When Pd2NiIn in P4/mmm (keeping the Pd2AuIn lattice) is calculated with DFT-r2SCAN, the net spin moment is 0.2 μB per atom.
We ran rev-vdW-DF2 on ordered MoS0.75Se0.25Te in P3m1 (biaxial ε∥ = +1.5%, (0001) plane) and found that its volume is 22 Å³/atom.
When TiBi2FeO6 in R-3 (+3% biaxial strain in the (0001) plane) is calculated with PET-OMat-S (machine-learned potential), the volume is 14 Å³/atom.
When C3Cl6 in P-1 is calculated with sX-LDA, the calculated direct gap Eg,dir is 4.108 eV.
When Tl2SnSeTe in P21/m is calculated with DFT-PBEsol, the harmonic mean of the directional hole effective masses is 0.123 m_0 and the median photon energy of the optical transitions is 2.037 eV.
When NiGaO3 in P63/mmc (keeping the MnGaO3 lattice) is calculated with SCAN+rVV10, the DOS within ~0.2 eV of EF is 0.268 states/eV per atom, the spin polarization near EF is 100 % and the maximum site-projected spin moment is 1.153 μB.
We ran SOGGA on PrAuO3 in R-3c (remark: doubtful: the cell isn't fully relaxed) and found that its volume is 13 Å³/atom.
When BaAu2HfSe4 in I222 is calculated with PET-OMAD-S (machine-learned potential) (remark: without LO-TO splitting), the maximum zone-center phonon frequency (no LO-TO splitting) is 230 cm-1.